First-principles data

When the $\mathrm{Li_{i}}$–$\mathrm{C_{O}}$ complex in baddeleyite-type hafnium(IV) oxide (q = +1, 4-fold coordinated O site, host O–Hf bond lengths 2.14–2.25 Å) is calculated with DFT-r2SCAN, the Bader charge on a single O atom at 2.8 Å from the defect centre is -1.37 e, the average net Bader charge of 2 oxygen atoms at a distance of 3.0 Å from the defect centre is -1.33 e, the Bader charge on a single Hf atom at 3.4 Å from the defect centre is 2.60 e, the Bader charge on a single O atom at 3.5 Å from the defect centre is -1.35 e, the Bader charge on a single Hf atom at 3.5 Å from the defect centre is 2.63 e and the Bader charge on a single O atom at 3.6 Å from the defect centre is -1.34 e.
We ran PBEsol ΔSCF on r2SCAN+rVV10 geometries on a Si atom (in C8H23OSb2Si2; bonded to 3 C and Sb; one of 2 alike) of the adsorbed product of the step O-Sb(OEt)2* + Sb(SiMe3)3 → O-Sb(OEt)(Sb(SiMe3)2)* + SiMe3(OEt) (earlier: Sb(OEt)3 binds at O-H and loses OEt as EtOH) on (101)-oriented α-cristobalite SiO$_2$ with a single-silanol surface concentration of 4.9 × 10¹⁴ cm⁻² (at a coverage of 0.61/nm²) (remark: not checked against measurements; the product may have lower forms; less sure, as electrons probably drifted into a level that the hole pulls down) and found that its core-level Si 2p3/2 binding-energy shift (relative to Si bonded to 3 C and Sb in gaseous Sb(SiMe3)3) is 0.38 eV.